Computed values

zirconium nitride (Fm-3m, No. 225) (on the lattice of TiN) was studied in PBEsol (remark: without LO-TO splitting), where its top zone-centre optical mode equals 740 cm^-1.